Calculations on a Zr dopant on a Nb site (ZrNb) (site 3 of 3) in TaNb3P4 [Pmm2, orthorhombic] (doped at 1 in 12, biaxially strained by -1.2% in the (010) plane (tetragonal {100})) with GGA-PBEsol yield a lattice constant a of 3.274 Å, a lattice constant b of 3.375 Å, a lattice constant c of 11.14 Å, a mean distance from the doped site to its 6 nearest neighbours of 2.564 Å and a change in volume per atom of 0.604 %. With GGA-PBE, we obtain for a Mn dopant on a Ru site (MnRu) (next to 3 Ge, 6 Ru and 4 Si) in Ru2GeSi [P2_1, monoclinic] (substitution level 1/16) a lattice constant a of 4.803 Å, a lattice constant b of 4.809 Å, a lattice constant c of 4.812 Å, a mean distance from the doped site to its 13 nearest neighbours of 2.730 Å and a change in volume per atom of -0.505 %. Calculations on Hf3ZrO8 [Pmm2, orthorhombic] with GGA-PBEsol yield a lattice constant a of 3.570 Å, a lattice constant b of 7.139 Å and a lattice constant c of 5.152 Å. Calculations on Ga substituting for Si (3-fold site) in SiC [C2/m] (1 in 36) with r²SCAN yield a lattice constant a of 10.15 Å, a lattice constant b of 3.090 Å, a lattice constant c of 5.606 Å, a mean distance from the doped site to its 3 nearest neighbours of 2.042 Å and a change in volume per atom of 0.245 %. With r²SCAN+D3(BJ), we obtain for NbMoS2Se2 [P3m1, trigonal] a lattice constant a of 3.314 Å and a lattice constant c of 12.54 Å. Calculations on InGaPAs [R3m, rhombohedral] with GGA-PBE yield a lattice constant a of 4.139 Å and a lattice constant c of 20.27 Å. With LDA, we obtain for Ta2NbC3 [P-3m1, trigonal] a lattice constant a of 3.118 Å, a lattice constant c of 7.644 Å, a density of 12.66 g/cm³, a mean distance to the nearest neighbour of 2.199 Å and a shortest distance between two atoms of 2.193 Å. Calculations on CoNiB2 [Pmc21] with GGA-PBE yield a lattice constant a of 2.985 Å, a lattice constant b of 3.913 Å, a lattice constant c of 5.434 Å, a density of 7.286 g/cm³, a mean distance to the nearest neighbour of 1.950 Å and a shortest distance between two atoms of 1.798 Å.